First-principles data

crystal  case  theory  remark  initial-state oxygen 1s core-electron binding energy minus its mean value in the film without defects [eV]  initial-state O 1s core-level shift (CLS) from the same atom's binding energy in the pristine structure [eV]
amorphous InGaZnO₄ generated with a cooling rate of 270 K/ps  O atom (neighbours Zn at 1.91 Å (which has 4 O), In at 2.11 Å (5 O), In at 2.15 Å (3 O); 3.48 Å from the defect) at an O vacancy holding one H (charge -1; as H on metal; the missing O was bonded to 2 In and 1 Ga; nearest metals Zn at 1.7 Å, In at 2.0 Å, In at 2.5 Å, Zn at 3.0 Å and Ga at 3.5 Å)  DFT-r2SCAN  not checked against measurements; a learned potential made the glass; it may ionize in a larger cell; metals trap two of the electrons, and in HSE06 such forms are almost never as stable as charge +1; without the cell's charged background, about 0.2 eV higher per unit of positive charge; with the core hole its sign may differ  -0.95  -1.38
In-Ga-Zn oxide (amorphous, 3:1:2 metal atomic ratio)  O atom (bonded to 4 In; 2.57 Å from the defect) at an O vacancy holding two H (charge 0; as two H on metals; the missing O was bonded to 4 In; nearest metals In at 1.9 Å, In at 2.2 Å, In at 2.4 Å, In at 2.4 Å and Ga at 3.4 Å)  DFT-r2SCAN  not checked against measurements; a learned potential made the glass; with the core hole its sign may differ  0.68  0.10
In-Ga-Zn oxide (amorphous, 2:3:1 metal atomic ratio)  O atom (bonded to 1 In and 2 Ga; 3.28 Å from the defect) at an O vacancy (charge +2; the missing O was bonded to 2 Ga and 1 Zn; nearest metals Zn at 1.6 Å, Ga at 2.4 Å, Ga at 2.7 Å, Zn at 3.5 Å and Ga at 3.5 Å)  DFT-r2SCAN  not checked against measurements; a learned potential made the glass; without the cell's charged background, about 0.2 eV higher per unit of positive charge; with the core hole its sign may differ  -0.52  -0.15
In-Ga-Zn oxide (amorphous, 4:2:3 metal atomic ratio)  O atom (bonded to 1 Ga and 2 Zn; 3.83 Å from the defect) at interstitial H (charge +1; as a hydroxyl; nearest metals In at 2.6 Å, In at 2.7 Å, Zn at 2.9 Å, In at 3.2 Å and In at 3.3 Å)  DFT-r2SCAN  not checked against measurements; a learned potential made the glass; without the cell's charged background, about 0.2 eV higher per unit of positive charge; with the core hole its sign may differ  -0.21  0.30